Simulation summary

According to LAK + Boltzmann transport with a constant mean free path, NiH (Fm-3m) (r2SCAN lattice parameters and atomic positions) (remark: not checked against measurements) has an orbital contribution to the transverse MR ratio (3-axis avg., B·λ = 100 T·nm) of 0.050 %, an orbital contribution to the transverse MR ratio (3-axis avg., B·λ = 1000 T·nm) of 3.3 %, an orbital magnetoresistance with field parallel to current (average of three axes, B times mean free path = 100 T nm) of 0.085 % and an orbital magnetoresistance with field parallel to current (average of three axes, B times mean free path = 1000 T nm) of 7.5 %.

According to HSE06 + Boltzmann transport with a constant mean free path, Pd5Bi2 (C2/m) (r2SCAN structure, axes b < c < a) (remark: not checked against measurements) has an orbital contribution to the transverse MR ratio (3-axis avg., B·λ = 100 T·nm) of 3.8 %, an orbital contribution to the transverse MR ratio (3-axis avg., B·λ = 1000 T·nm) of 75 %, an orbital magnetoresistance with field parallel to current (average of three axes, B times mean free path = 100 T nm) of 2.3 % and an orbital magnetoresistance with field parallel to current (average of three axes, B times mean free path = 1000 T nm) of 34 %.

At the LAK + Boltzmann transport with a constant mean free path level, Pt2La3 (R-3) (r2SCAN lattice parameters and atomic positions) (remark: not checked against measurements) shows an orbital contribution to the transverse MR ratio (3-axis avg., B·λ = 100 T·nm) of 6.6 %, an orbital contribution to the transverse MR ratio (3-axis avg., B·λ = 1000 T·nm) of 130 %, an orbital magnetoresistance with field parallel to current (average of three axes, B times mean free path = 100 T nm) of 3.9 % and an orbital magnetoresistance with field parallel to current (average of three axes, B times mean free path = 1000 T nm) of 61 %.

According to LAK + Boltzmann transport with a constant mean free path, Cu4MgY (F-43m) (r2SCAN lattice parameters and atomic positions) (remark: not checked against measurements) has an orbital contribution to the transverse MR ratio (3-axis avg., B·λ = 100 T·nm) of 0.87 %, an orbital contribution to the transverse MR ratio (3-axis avg., B·λ = 1000 T·nm) of 28 %, an orbital magnetoresistance with field parallel to current (average of three axes, B times mean free path = 100 T nm) of 0.39 % and an orbital magnetoresistance with field parallel to current (average of three axes, B times mean free path = 1000 T nm) of 9.0 %.

According to HSE06 + Boltzmann transport with a constant mean free path, Zr5GeSb3 (P63/mcm) (r2SCAN lattice parameters and atomic positions) (remark: not checked against measurements) has an orbital contribution to the transverse MR ratio (3-axis avg., B·λ = 100 T·nm) of 5.0 %, an orbital contribution to the transverse MR ratio (3-axis avg., B·λ = 1000 T·nm) of 94 %, an orbital magnetoresistance with field parallel to current (average of three axes, B times mean free path = 100 T nm) of 2.7 % and an orbital magnetoresistance with field parallel to current (average of three axes, B times mean free path = 1000 T nm) of 38 %.

According to r2SCAN + Boltzmann transport with a constant mean free path, InCuPt2 (P4/mmm) (r2SCAN lattice parameters and atomic positions) (remark: not checked against measurements) has an orbital contribution to the transverse MR ratio (3-axis avg., B·λ = 100 T·nm) of 2.2 %, an orbital contribution to the transverse MR ratio (3-axis avg., B·λ = 1000 T·nm) of 57 %, an orbital magnetoresistance with field parallel to current (average of three axes, B times mean free path = 100 T nm) of 0.96 % and an orbital magnetoresistance with field parallel to current (average of three axes, B times mean free path = 1000 T nm) of 21 %.

At the PBEsol + Boltzmann transport with a constant mean free path level, In4PdCa (Cmcm) (DFT-r2SCAN optimised structure, a_0 < c_0 < b_0) (remark: not checked against measurements) shows an orbital contribution to the transverse MR ratio (3-axis avg., B·λ = 100 T·nm) of 3.5 %, an orbital contribution to the transverse MR ratio (3-axis avg., B·λ = 1000 T·nm) of 70 %, an orbital magnetoresistance with field parallel to current (average of three axes, B times mean free path = 100 T nm) of 1.4 % and an orbital magnetoresistance with field parallel to current (average of three axes, B times mean free path = 1000 T nm) of 20 %.

According to LAK + Boltzmann transport with a constant mean free path, naldrettite (Pd2Sb) (DFT-r2SCAN optimised structure, a_0 < c_0 < b_0) (remark: not checked against measurements) has an orbital contribution to the transverse MR ratio (3-axis avg., B·λ = 100 T·nm) of 2.7 %, an orbital contribution to the transverse MR ratio (3-axis avg., B·λ = 1000 T·nm) of 92 %, an orbital magnetoresistance with field parallel to current (average of three axes, B times mean free path = 100 T nm) of 1.1 % and an orbital magnetoresistance with field parallel to current (average of three axes, B times mean free path = 1000 T nm) of 20 %.